Simulation summary

According to r2SCAN, amorphous gallium zinc oxide (1:1 Ga:Zn) with one O replaced by N (charge +1, as N bonded to an O, with O bonded to Zn at 2.04 Å, Zn at 2.12 Å, Zn at 2.13 Å, and N bonded to Ga at 1.95 Å, Zn at 2.02 Å, Ga at 2.03 Å) (remark: a learned potential made the glass; the holes would rather be in the valence band) has a O-N bond length of 1.517 Å, a highest harmonic wavenumber of the defect's atoms, with the host held of 790 cm-1, a Bader charge of that O of -0.89 e and a Bader charge of that N of -0.89 e.